Simulation summary

Q: What does r2SCAN give for a dilute Cd solute in Ru5Si3 [Pbam]?
A: The cadmium heat of solution is 1.32 eV, the E_sol(Cd) at the solubility limit is 1.32 eV and the misfit volume of Cd is 6.7 Å3.